| compound | symmetry | system | functional | remark | result |
|---|---|---|---|---|---|
| gas-phase reaction Ir(allyl)(CO)3 → Ir(allyl)(CO)2 + CO | - | - | PBE0-D3(BJ) | not checked against measurements | reaction enthalpy for bond cleavage at 298 K 86.1 kJ/mol; reaction entropy at a temperature of 298 K and a pressure of 1 bar 152 J/(mol K) |
| pristine monoclinic HfO2(-111) | - | O atom (bonded to C, and to Hf of the surface; one of 2 alike) of intact adsorbed CO2, 0.76 nm⁻² coverage | r²SCAN on r²SCAN+rVV10 geometries | - | ground-state QTAIM charge of O -1.23 e; final-state partial charge on O from Bader analysis, including the charge of the core hole -0.70 e; increase in the adsorbate's Bader electron population with the core hole (an overestimate of the charge transfer) 0.36; initial-state O 1s CLS range over like atoms (max − min) 0.13 eV |
| aqueous cleavage of the Si-O bond of Si(OH)3-OH by OH⁻ | - | plus 3 explicit H2O, etchant conc. 1 M, proceeding associatively | ωB97M-V/C-PCM//B3LYP-D4 | this method missed its lab check | ΔG of the reactant complex vs. separated reactants (25 °C) -12.2 kJ/mol; G_rel of the 1st TS (forming Si–O bond, 25 °C, zero at separated reactants) 36.1 kJ/mol; free energy of the adduct intermediate relative to the isolated reactants at 25 °C 10.8 kJ/mol; G(TS2) − G(separated reactants) for the Si–O bond-breaking step at 25 °C 33.7 kJ/mol; ΔG of the product complex vs. separated reactants (25 °C) -15.5 kJ/mol |
| TiN (100), bare | - | RuO4 adsorbed on a full inhibitor layer of ethanethiol (bound by EtSH → C2H5S* + ½ H2; 5.0 per nm²), less one molecule per cell,, lateral cell area: 1.78 nm² | transition-state theory on r²SCAN+rVV10 | not checked against measurements; with estimated vibrations | Arrhenius desorption activation energy of the intact molecule at 250 °C 6.75 eV; log10 of the frequency factor for molecular desorption in s⁻¹ at 250 °C 17.8; log10(k_des/s⁻¹) for molecular desorption at 150 °C -62.7; log10(k_des/s⁻¹) for molecular desorption at 250 °C -47.3; log10(k_des/s⁻¹) for molecular desorption at 350 °C -36.9 |
| yttrium nickel boride (YNi4B) | P6/mmm, hexagonal | - | PBEsol | not checked against measurements | ρ₀λ product along a (constant mean free path approximation) 23.7 ×10⁻¹⁶ Ω m²; ρλ along the c axis at constant λ 9.03 ×10⁻¹⁶ Ω m²; ρλ averaged over directions at constant λ 15.4 ×10⁻¹⁶ Ω m² |
| CH2CHC(O)CCHC* → CHCHC(O)CCHC* + H* on Mo(110) | - | - | rev-vdW-DF2 | not checked against measurements | ΔE_rxn (species adsorbed separately) -0.54 eV |
| SiH3⁻ + SiF3 fragmentation channel in DEA to gaseous Si(SiH3)F3 | - | - | ωB97M-V//ωB97X-D3(BJ) | not checked against measurements | thermodynamic threshold (T = 0 K) 2.15 eV |
| alpha-quartz SiO2 | P3221 | interstitial Pd | DD-RSH-CAM | a lower state may be missing; this method missed its lab check on levels | zero-phonon line for hole capture in charge state 0 6.83 eV; Franck–Condon shift for hole capture at charge 0 1.64 eV; mean phonon energy of the q → q + 1 hole-capture transition with q = 0 71 meV; classical barrier for nonradiative hole capture in charge state 0 4.11 eV; peak photon energy emitted if hole capture by the 0 charge state is radiative 5.19 eV; spectral width of the emission at T = 300 K (h⁺ capture, initial q = 0) 0.86 eV |
| gas-phase oxidative addition of Si2H6 to Ru(C6H6) to form Ru(C6H6)(SiH3)2 | - | - | ωB97X-D3(BJ) | - | reacting Si–Si bond distance in reactant 2 2.33 Å; Mayer bond order for the Si-Si bond of the second reactant that undergoes reaction 0.95; q(Si) (Hirshfeld, reacting atom of reactant 2) 0.2 e |
| the gas-phase dissociation Nb(NtBu)(OH)2⁺ → Nb(OH)2 + NtBu⁺ (rearranged) | - | - | ωB97M-V//ωB97X-D3(BJ) | not checked against measurements | E_diss at 0 K 4.30 eV |
| Ga_Al in γ-TiAl(110) (Al termination, depth 5.5 Å) | - | indexed on the four-atom unit cell | rev-vdW-DF2 | this method missed its lab check on pure metals | substitution energy of Ga for Al (Ga referenced to gas-phase GaH3 minus 3/2 H2, Al to solid Al) -1.65 eV |
| transfer of one H atom from adsorbed cyclo[CH2CHCHCHCHCH] to the W(110) surface to leave adsorbed C6H6 | - | - | harmonic transition-state theory on RPBE//rev-vdW-DF2 | - | log₁₀ of the forward rate constant kf (s⁻¹) at 200 °C 12.9; log₁₀ of the forward rate constant kf (s⁻¹) at 300 °C 12.9; log₁₀ of the forward rate constant kf (s⁻¹) at 400 °C 13.0; lg(k_rev/s⁻¹) at 300 °C, site-normalised, unit coverages 4.4 |
| gas-phase dissociation InMe2(SMe) → InMe(SMe) + CH3 | - | - | r²SCAN-D4//ωB97X-D3(BJ) | not checked against measurements | bond dissociation energy (BDE) at 0 K 2.37 eV |
| amorphous InGaZnO4 cooled from the melt at 3 K/ps | - | O atom (bonded to 1 In, 1 Ga and 1 Zn; 3.81 Å from the defect) at an O vacancy holding two H (charge +2; as one H on metal and a hydroxyl; the missing O was bonded to 2 In, 1 Ga and 1 Zn; nearest metals Ga at 1.9 Å, Zn at 2.1 Å, In at 2.3 Å, In at 2.5 Å and Zn at 3.3 Å) | r²SCAN | such values missed their lab check; a learned potential made the glass | ¹⁷O quadrupolar coupling constant C_Q -3.19 MHz; electric-field-gradient (EFG) asymmetry η 0.85 |
| Cp adsorbed on Si-terminated TaSi2(10-12) | - | - | optB88-vdW//rev-vdW-DF2 | the same calculation in rev-vdW-DF2 missed its lab check | formation energy relative to CH4(g) and H2(g) 5.19 eV |
| dissociation step *Co(CO)2(NO) → *Co(CO)2 + *NO on the (100) facet of CoSi terminated by both Co and Si | - | - | RPBE//rev-vdW-DF2 | no saddle was found on the path | barrier along the proposed path, relative to the adsorbed reactant 0.18 eV |
| La-doped polar orthorhombic ZrO2 (Pca2₁) with La on 6.25% of cation sites, compensating vacancies on 1.56% of O sites, and the dopants filling adjacent cation planes normal to b in turn | - | 0 GPa, relaxed Zr30La2O63 supercell, single domain, 1-axis on the long axis, 3-axis on the polarization vector as defined from cubic fluorite | PBEsol | not checked against measurements | stiffness coefficient C11 328 GPa; stiffness coefficient C22 351 GPa; stiffness coefficient C33 347 GPa; stiffness coefficient C23 124 GPa; stiffness coefficient C13 104 GPa; stiffness coefficient C12 133 GPa |
| Mo(OH) adspecies on the Si termination of tetragonal MoSi2(112) | - | - | rev-vdW-DF2 | this method missed its lab check | formation energy (reference species: Mo(s), H2O(g), H2(g)) -0.81 eV |
| gas-phase reaction In(tBu)3 → InH(tBu)2 + Me2C=CH2 | - | - | r²SCAN-D4//PBE0-D3(BJ) | not checked against measurements | HTS − H_reactants at 298 K, single step 131.6 kJ/mol |
| pseudomorphic Pd overlayer on Nb(110) | - | - | RPBE | the same calculation in r2SCAN+rVV10 missed its lab check on wetting | Eb(1 ML) = (E_slab + N E_atom − EML/slab)/N 4.10 eV; burial energy per atom of the first monolayer, below the substrate's top layer 0.84 eV |
| hydrolysis of the Si–O bond in SiH2(OSiH3)–OSiH3 (hydrogen silsesquioxane cluster model) in water | - | 3 additional explicit water molecules, pure water, associative mechanism | ωB97M-V/C-PCM//B3LYP-D4 | this method missed its lab check; in ωB97M-V/SMD it lies below a neighboring minimum, so is no barrier from that side | ΔG(isolated reactants → TS3) at 25 °C with Si-O bond breaking and H transfer in TS3 76.3 kJ/mol |
| gas-phase reaction Cd(OEt)2 → CdH(OEt) + MeCHO | - | - | transition-state theory on PBE0-D3(BJ) | not checked against measurements | log10 of the high-pressure-limit rate constant in s⁻¹ at 200 °C -1.9; log10 of the high-pressure-limit rate constant in s⁻¹ at 300 °C 0.7; log10 of the high-pressure-limit rate constant in s⁻¹ at 400 °C 2.6 |
| SiO2 on Si0.5Ge0.5(001) strained to Si | - | Si dangling bond (backed by two Si and one Ge, a model of the Pb1 centre) near the interface, 1.0 Å into the Si0.5Ge0.5 from interface 1 | HISS | one site in one model; the same calculation in HSE06 failed its lab check on Si and SiC | thermodynamic charge-state transition energy (0/-1) from the valence band top of Si0.5Ge0.5 0.82 eV |
| gaseous SbF | - | name: antimony monofluoride | binary-encounter-Bethe (BEB) theory on Hartree-Fock orbitals with an ωB97M-V threshold | not checked against measurements | total electron-impact ionization cross section at the peak 5.37 Å²; electron kinetic energy at the ionisation cross-section peak (E_peak) 64 eV |